Simulation summary

r²SCAN run on BaIrAl2 (R3m) finished: absorption of a small sphere in water (400 to 700 nm) = 33 μm²/μm³, absorption of a small sphere in water (700 to 1350 nm) = 6.2 μm²/μm³
r²SCAN run on PtCo3Sc2 (P6_3/mmc) finished: mean Bader charge (Sc) = 1.54 e, mean Bader charge (Co) = -0.46 e, mean Bader charge (Pt) = -1.69 e